When a Ga atom (bonded to 5 O; 3.75 Å from the defect) at interstitial H (charge -1; as a hydroxyl; nearest metals Ga at 2.4 Å, Ga at 2.7 Å, Ga at 3.6 Å, Ga at 3.7 Å and Ga at 3.7 Å) in amorphous Ga$_2$O$_3$ (a-Ga$_2$O$_3$) is calculated with r²SCAN (remark: such values missed their lab check; a learned potential made the glass; metals trap two of the electrons, and in HSE06 such forms are almost never as stable as charge +1), the ⁷¹Ga NMR quadrupolar coupling parameter C_Q is -28.0 MHz and the electric-field-gradient (EFG) asymmetry η is 0.41. We ran DD-PBE0 on HSE06 geometries on the complex formed by a Fe interstitial and a H interstitial in c-elemental silicon (charge +2, spin 3/2, about Cs symmetry, nucleus: Fe with 10 Si at 2.42 to 2.81 Å, part of the defect and with the most spin) (remark: transition-metal guests' couplings missed their lab check; the orbital term is left out, and may be large) and found that its isotropic ⁵⁷Fe hyperfine coupling constant A$_{iso}$ is -12.9 MHz and its axial component T of the ⁵⁷Fe hyperfine tensor (A∥ = a$_{iso}$ + 2T) is -1.67 MHz. When a Si atom (bonded to 4 O at 1.59 to 1.63 Å; 3.4 Å from the defect's centre; 2.5 Å into the amorphous SiO2 from the interface) at interstitial H (charge -1; 0.1 Å into the Si from the interface) in a stack of SiO$_2$/Si(110) stack is calculated with HSE06 ΔSCF (remark: atoms' shifts narrowly missed their lab check; one small model of the interface; the frozen core made Si's shifts 12% too large in test molecules), the Si 2p binding energy shift with respect to the same atom without the defect is -0.76 eV. When the decomposition of an adsorbed C6 chain to adsorbed CCCCC and a carbon adatom on the (211) surface of rhodium (chain-C6: a chain of bare carbon atoms) is calculated with RPBE//rev-vdW-DF2 (remark: not checked against measurements), the energy change of the surface reaction, each species adsorbed on its own is -0.28 eV. We ran transition-state theory on ωB97M-V//r²SCAN+rVV10 on the reaction [CH3O3S]* + Mo(CO)6 → [CH3O3S]Mo(CO)5* + CO at a full inhibitor layer of methanesulfonic acid (bound by MeSO3H + NH2* → CH3SO3* + NH3; 3.4 per nm²), less one molecule per cell, on amorphous Si3N4 with 4.3 NH2 and 4.3 NH per nm² (1.16 nm² cell, gas at 10 Pa) (remark: not checked against measurements; its edge-sharing tetrahedra may be unusually reactive; one patch of a glass that a learned potential made; the slab has a lower form; with estimated vibrations) and found that its Arrhenius activation energy at 250 °C, relative to the adsorbed state is 1.54 eV, its common logarithm of the forward reaction rate coefficient (per second, from the adsorbed state) at 250 °C is -2.0, its log10 of the rate constant of the reverse reaction in s⁻¹ at 250 °C is 9.6 and its log10 of the probability of reaction per gas-surface collision at 250 °C is -12.3. When Pb substituting for Al in CuAu-I GaAlAs$_2$ (ordered phase of the alloy) is calculated with HSE06 (remark: this method missed its lab check), the highest stable charge state is 1 e. When the etch step (*O)3HfF + HCl(g) → (*O)2HfClF···*OH (HCl adding across the Hf-O back bond; Hf in place of the reacting Si atom) on low-cristobalite SiO$_2$(101) carrying 4.9 single silanol (≡Si–OH) sites per nm² (1.63 nm² supercell) is calculated with r²SCAN+rVV10, the highest occupied level of the slab relative to the vacuum level before reaction is -8.24 eV, the E$_{LUMO}$ − E$_{vac}$ of the slab before reaction is -1.61 eV and the change Δp in the outward component of the cell's electric dipole moment from the starting surface to the activated complex is -0.05 e Å. We ran HSE06 (relaxed in HSE06) on interstitial O in amorphous InGaZnO4 (cooled at 270 K/ps) (at a site where it rests at charge 0 as a peroxide ion, with O bonded to Ga at 1.98 Å, Ga at 2.12 Å, and O bonded to In at 2.09 Å, In at 2.22 Å, Fermi level at the conduction band minimum, against ½O2) (remark: a learned potential made the glass; not checked against measurements, and a related check on crystals missed; one site in one model) and found that its ΔE$_f$ (charge 0) is 0.86 eV and its ΔE$_f$ (charge -2) is -1.71 eV.